- La12Co5Sb (#71): r2SCAN electrons per atom (filled shells, Sb 5s) 1.6, band centre from the Fermi level (filled shells, Sb 5s) -9.39 eV, electrons per atom (filled shells, Sb 5p) 3.7, band centre from the Fermi level (filled shells, Sb 5p) -2.70 eV
- Ba2InO3Cl (P4/nmm): r2SCAN electrons per atom (filled shells, Ba 5p) 5.9, band centre from the valence band top (filled shells, Ba 5p) -10.98 eV, electrons per atom (filled shells, In 5s) 0.6, band centre from the valence band top (filled shells, In 5s) -4.91 eV, electrons per atom (filled shells, In 5p) 0.8, band centre from the valence band top (filled shells, In 5p) -2.81 eV
- MnSc2NpO8 (#65): r2SCAN+U electrons per atom (filled shells, Np 5f) 3.5, band centre from the valence band top (filled shells, Np 5f) -1.91 eV, electrons per atom (filled shells, O 2p) 4.8, band centre from the valence band top (filled shells, O 2p) -2.54 eV
- W4MoO12 (#1): r2SCAN+U electrons per atom (filled shells, W 5d) 3.2, band centre from the valence band top (filled shells, W 5d) -5.30 eV, electrons per atom (filled shells, Mo 4d) 3.8, band centre from the valence band top (filled shells, Mo 4d) -4.45 eV, electrons per atom (filled shells, O 2p) 4.9, band centre from the valence band top (filled shells, O 2p) -4.82 eV
- Ga2TaNb2S6 (#155): r2SCAN+rVV10 electrons per atom (filled shells, S 3p) 4.4, band centre from the Fermi level (filled shells, S 3p) -3.82 eV
- strontium scandate (#227): r2SCAN electrons per atom (filled shells, Sc 3d) 1.2, band centre from the valence band top (filled shells, Sc 3d) -2.09 eV, electrons per atom (filled shells, O 2p) 5.1, band centre from the valence band top (filled shells, O 2p) -1.57 eV
- Y6FeBi2 (#189): r2SCAN+rVV10 electrons per atom (filled shells, Bi 6p) 3.8, band centre from the Fermi level (filled shells, Bi 6p) -3.11 eV
- CuU2Si2O10(OH)2·6H2O (P-1): r2SCAN+U electrons per atom (filled shells, Cu 3d) 9.2, band centre from the valence band top (filled shells, Cu 3d) -3.15 eV, electrons per atom (filled shells, U 6d) 1.7, band centre from the valence band top (filled shells, U 6d) -3.17 eV, electrons per atom (filled shells, U 5f) 2.5, band centre from the valence band top (filled shells, U 5f) -1.71 eV
- Pd8SnTe2 (#12): r2SCAN electrons per atom (filled shells, Pd 4d) 9.3, band centre from the Fermi level (filled shells, Pd 4d) -2.85 eV, electrons per atom (filled shells, Sn 5s) 1.4, band centre from the Fermi level (filled shells, Sn 5s) -8.15 eV, electrons per atom (filled shells, Sn 5p) 2.5, band centre from the Fermi level (filled shells, Sn 5p) -4.20 eV
- Sr3OSe2 (C2/c): r2SCAN+rVV10 electrons per atom (filled shells, O 2p) 5.4, band centre from the valence band top (filled shells, O 2p) -1.28 eV, electrons per atom (filled shells, Se 4p) 5.4, band centre from the valence band top (filled shells, Se 4p) -0.99 eV
- La4Co2Rh (I-42d): r2SCAN electrons per atom (filled shells, La 5d) 2.3, band centre from the Fermi level (filled shells, La 5d) -1.79 eV, electrons per atom (filled shells, La 4f) 0.2, band centre from the Fermi level (filled shells, La 4f) -1.27 eV, electrons per atom (filled shells, Co 3d) 8.0, band centre from the Fermi level (filled shells, Co 3d) -1.10 eV
- RhCu8 (I4/mmm): r2SCAN electrons per atom (filled shells, Rh 4d) 8.7, band centre from the Fermi level (filled shells, Rh 4d) -2.15 eV, electrons per atom (filled shells, Cu 3d) 9.8, band centre from the Fermi level (filled shells, Cu 3d) -2.81 eV
- magnesium orthoarsenate (#82): r2SCAN electrons per atom (filled shells, As 4s) 0.5, band centre from the valence band top (filled shells, As 4s) -8.30 eV, electrons per atom (filled shells, As 4p) 1.2, band centre from the valence band top (filled shells, As 4p) -4.67 eV, electrons per atom (filled shells, O 2p) 5.2, band centre from the valence band top (filled shells, O 2p) -2.32 eV
- LaRu2GeP (I4mm): r2SCAN electrons per atom (filled shells, La 5d) 2.1, band centre from the Fermi level (filled shells, La 5d) -2.96 eV, electrons per atom (filled shells, La 4f) 0.2, band centre from the Fermi level (filled shells, La 4f) -2.08 eV, electrons per atom (filled shells, Ru 4d) 7.4, band centre from the Fermi level (filled shells, Ru 4d) -2.74 eV
- BaMnSe3 (#194): r2SCAN+rVV10 electrons per atom (filled shells, Ba 5p) 6.0, band centre from the Fermi level (filled shells, Ba 5p) -13.34 eV, electrons per atom (filled shells, Mn 3d) 5.3, band centre from the Fermi level (filled shells, Mn 3d) -3.59 eV, electrons per atom (filled shells, Se 4p) 4.8, band centre from the Fermi level (filled shells, Se 4p) -2.76 eV
- C9H10AgNO3 (#4): r2SCAN+rVV10 electrons per atom (filled shells, N 2p) 4.1, band centre from the valence band top (filled shells, N 2p) -6.12 eV, electrons per atom (filled shells, H 1s) 0.6, band centre from the valence band top (filled shells, H 1s) -6.42 eV